DFT results

zincblende cadmium sulfide, Na_i defect / the study of a defect (r2SCAN, against HSE06's band edges) / defect formation energy E_f (EF at midgap, most favorable chemical potentials) 0.08 eV / midgap interstitial formation energy E_form relative to the elemental phase -1.13 eV
strontium orthoborate (space group Pnnm), H_i defect / the study of a defect (r2SCAN, against HSE06's band edges) / defect formation energy E_f (EF at midgap, most favorable chemical potentials) 1.36 eV
K2SrTh2Mo6O24 (space group P-1), As_Th defect / the study of a defect (r2SCAN, against HSE06's band edges) / defect formation energy E_f (EF at midgap, most favorable chemical potentials) 1.32 eV
CdIn4As4Se (space group R3m), interstitial Al / the study of a defect (r2SCAN+rVV10, against HSE06's band edges) / defect formation energy E_f (EF at midgap, most favorable chemical potentials) 1.28 eV / midgap interstitial formation energy E_form relative to the elemental phase 0.78 eV